Calculated properties

Sr$_3$(AsO$_4$)$_2$ (strontium arsenate) in P2$_1$/c; r²SCAN; main component V$_{zz}$ of the EFG tensor at As: -1.46 ×10²¹ V/m²; electric field gradient asymmetry η at the arsenic nucleus: 0.94; absolute value of eQV_zz/h at the arsenic nucleus: 11.0 MHz; highest As NQR frequency: 6.24 MHz
LaAuGe2 in Cmcm; r²SCAN; main component V$_{zz}$ of the EFG tensor at La: 2.70 ×10²¹ V/m²; electric field gradient asymmetry η at the lanthanum nucleus: 0.29; absolute value of eQV_zz/h at the lanthanum nucleus: 13.5 MHz; highest La NQR frequency: 2.86 MHz